| crystal | symmetry | theory | reflectance at a wavelength of 450 nm [%] | reflectance at a wavelength of 550 nm [%] | reflectance at a wavelength of 633 nm [%] | reflectance at a wavelength of 650 nm [%] |
|---|---|---|---|---|---|---|
| Zn5AgPd | Imma | DFT (r2SCAN) | 62 | 61 | 64 | 65 |
| AlPdLu | P-62m | DFT (r2SCAN) | 46 | 47 | 51 | 51 |
| Cu2YGe | Cmcm | DFT (r2SCAN) | 50 | 51 | 51 | 51 |
| InThH | Cmcm | DFT (r2SCAN) | 53 | 53 | 54 | 54 |
| Pd2CaAsP | I4/mmm | DFT (r2SCAN) | 41 | 49 | 56 | 58 |
| CaYAuIn | P4mm | DFT (r2SCAN) | 52 | 49 | 50 | 50 |
| Zn3ZrHf | Cmcm | DFT (r2SCAN) | 41 | 44 | 47 | 48 |
| Ti6NiN3 | P2_1/m | DFT (r2SCAN) | 48 | 51 | 52 | 52 |
| Bi2Sn4P | R-3m | r2SCAN+rVV10 | 84 | 85 | 85 | 85 |
| Zn2RuY2 | Immm | DFT (r2SCAN) | 48 | 48 | 50 | 50 |
| Co4Fe3 | R-3m | DFT (r2SCAN) | 50 | 50 | 49 | 49 |
| Mg6SrBa5 | Immm | DFT (r2SCAN) | 52 | 56 | 50 | 49 |
| Al2PdSr2 | C2/c | DFT (r2SCAN) | 48 | 57 | 56 | 56 |
| TiFeGa2 | P4/mmm | DFT (r2SCAN) | 43 | 45 | 52 | 53 |
| K2TlAs | Pbcm | r2SCAN+rVV10 | 36 | 36 | 32 | 32 |
| AlCo4Mn3 | I4/mmm | DFT (r2SCAN) | 54 | 52 | 43 | 41 |
| BaPtAgSb2 | P4/nmm | r2SCAN+rVV10 | 40 | 34 | 35 | 38 |
| Zn2AgHf | Cmcm | DFT (r2SCAN) | 54 | 55 | 53 | 53 |
| ordered NiIn0.5Ga2.5 | Immm | DFT (r2SCAN) | 56 | 64 | 67 | 66 |
| GaRhRuGe | F-43m | DFT (r2SCAN) | 57 | 51 | 49 | 49 |
| TcCePH | P4/nmm | DFT (r2SCAN) | 38 | 44 | 48 | 48 |
| Zn2AuTi3 | P4/mmm | DFT (r2SCAN) | 51 | 51 | 52 | 52 |
| PdTa2Se4S2 | C2/m | r2SCAN+rVV10 | 37 | 36 | 35 | 35 |
| CaYMg6 | Amm2 | DFT (r2SCAN) | 61 | 68 | 74 | 74 |
| Al2BaSi2 | I4/mmm | DFT (r2SCAN) | 55 | 54 | 55 | 55 |
| Ga2Cu5Sr | Immm | DFT (r2SCAN) | 58 | 75 | 83 | 83 |
| BiRhMg3 | Pm | DFT (r2SCAN) | 53 | 55 | 58 | 58 |
| Nb3Te2 | P2_1/m | DFT (r2SCAN) | 47 | 49 | 50 | 50 |
| skutterudite Ru4PrAs12 | - | DFT (r2SCAN) | 48 | 47 | 47 | 47 |
| Sr3Pd2Sn3 | Cmcm | DFT (r2SCAN) | 46 | 49 | 49 | 49 |
| TaTi2Si2 | P4/mbm | DFT (r2SCAN) | 46 | 50 | 50 | 51 |
| CuRh3La2As4 | P-4m2 | DFT (r2SCAN) | 41 | 37 | 41 | 43 |